When monoclinic Pb2O3 (space group P2_1/c) is calculated with DFT (r2SCAN), the percent change of axes for 1 percent of volume (a) is 0.32, the percent change of axes for 1 percent of volume (b) is 0.25 and the percent change of axes for 1 percent of volume (c) is 0.39.
We ran DFT (r2SCAN) on BaCa6O(PO4)4 (space group R-3m) and found that its percent change of axes for 1 percent of volume (a) is 0.31 and its percent change of axes for 1 percent of volume (c) is 0.39.
When hexagonal In3Sr (space group P6_3/mmc) is calculated with DFT (r2SCAN), the percent change of axes for 1 percent of volume (a) is 0.56 and the percent change of axes for 1 percent of volume (c) is -0.12.
When monoclinic VZr2NaF11 (space group C2/m) is calculated with r2SCAN+U, the percent change of axes for 1 percent of volume (a) is 0.28, the percent change of axes for 1 percent of volume (b) is 0.40 and the percent change of axes for 1 percent of volume (c) is 0.22.